PET-MAD-S 1.6 (machine-learned potential) gives Na2S4SnTh [P2/m] a cell volume per atom of 24.4 Å^3/atom. r2SCAN gives AgMgNaS4Sn [I-4] (+2.4% [001] uniaxial strain) a cell volume per atom of 25.0 Å^3/atom.